First-principles data

| formula | symmetry | system | theory | computed bandgap [eV] |
|---|---|---|---|---|
| Ir$_{10}$VTa | Imm2 | +3.6% (001) biaxial strain | r²SCAN | 0.00 |
| ZnCu$_{2}$Sc | P4/mmm | ordered, space group P4/mmm, 33% unlike pairs | GGA-PBEsol | 0.00 |